a mean-field microkinetic model on r²SCAN+rVV10//rev-vdW-DF2 (worse than guessing on published processes) run on thermal ALD of Ir on Ir(111) from Ir(EtCp)(chd), then N2H4, doses: 10 Pa for 2 s then 100 Pa for 10 s, with 5 s purges, chd: 1,3-cyclohexadiene (remark: this model missed its lab check; the model has no sink for the precursor's carbon, so any that stays limits growth; no growth of Ir; that may be false, as this functional puts deposition too far uphill) finished: net Ir growth per cycle (100 °C) = 0.00 atoms/nm², net Ir growth per cycle (200 °C) = 0.00 atoms/nm², net Ir growth per cycle (300 °C) = 0.040 atoms/nm²